Simulation summary

formula	symmetry	case	functional	remark	result
HfO2 (polar orthorhombic, No. 29) doped with Ta on 6.25% of cation sites and N on 3.12% of anion sites	-	zero external stress, one special quasi-random Hf30Ta2O62N2 cell, domain-wall-free switching with interchange of the spacer and polar layers	r2SCAN+rVV10	this method missed its lab check; real films switch at far lower fields	ideal coercive field from the steepest point of the switching energy profile, forward 14.1 MV/cm; E_c,int from the path's maximum slope, backward direction 14.0 MV/cm
reaction CHCHC(C(C)(CH))CHCHC* → CHCHCCHCHC* + CHCC* on Ru(10-11)	-	-	r2SCAN+rVV10//rev-vdW-DF2	the same calculation in rev-vdW-DF2 missed its lab check	barrier height from the adsorbed reactant to the transition state 1.15 eV
CH–MoSi2(110) adsorption system (tetragonal substrate, molybdenum/silicon surface termination)	-	-	optB88-vdW//rev-vdW-DF2	the same calculation in rev-vdW-DF2 missed its lab check	reaction energy of formation from gaseous CH4 and gaseous H2 0.30 eV
bare (-111) surface of monoclinic HfO2	-	reaction ZrCl4 → ZrCl3* + Cl* (dissociative adsorption), 1.31 nm² supercell	ωB97M-V//r2SCAN+rVV10	r2SCAN+rVV10 missed its lab check on barriers	activation barrier relative to the adsorbed state 0.47 eV; relative energy of the transition state (zero = separated reactants) -3.22 eV; activation energy for the back reaction 0.19 eV
p(2×2) asymmetric-dimer reconstruction of clean Ge(100)	-	surface Ge atom (bonded to 3 Ge, and to Hf of the adsorbate; 0.3 Å below the adsorbate-free surface's top heavy atom) beside intact adsorbed HfCl4, at a coverage of 0.78/nm²	HSE06 ΔSCF on r2SCAN+rVV10 geometries	its lab check passed, but had no case like this; a 3p hole stands in for the 3d one	Ge 3d5/2 XPS binding energy referred to the vacuum level of the surface before adsorption and calibrated to a single measured peak 33.57 eV; E_B(Ge 3d5/2) − E_B(substrate Ge 3d5/2) -0.25 eV
Ru2Si	Pnma	0.2 at% Ru above stoichiometry	RPBE + transition-state theory with r2SCAN vibrations	the same calculation in r2SCAN missed its lab check on diffusion in compounds; a lower path may exist	E_a of the net-transport (non-tracer) diffusivity of Si along b at 300 °C 3.33 eV; log₁₀(D_b / cm² s⁻¹) for net Si transport at 100 °C (non-tracer) -46.5; log₁₀(D_b / cm² s⁻¹) for net Si transport at 300 °C (non-tracer) -30.8; log₁₀(D_b / cm² s⁻¹) for net Si transport at 400 °C (non-tracer) -26.5
InAs	F-43m	iron on an indium site at a coherent twin boundary (CTB) on (111), rotation twin, q = 0	DFT-r2SCAN	-	μ(Fe) at the nearest site to the fault plane 3.67 Bohr magnetons; μ(Fe) far from the fault 3.67 Bohr magnetons
third intermediate in the aqueous cleavage of the Si-Si bond of SiH(NH2)2-SiH3 (a cluster model of silicon-rich nitride) by HF2⁻	-	3 further explicit waters, etchant at 1 mol/L, associative path; at this point: with the bond broken and a new group on the center	ωB97M-V/SMD//B3LYP-D4	-	intrinsic atomic orbital (IAO) charge on the Si center 1.66 e; IAO partial charge of the leaving silicon atom -0.31 e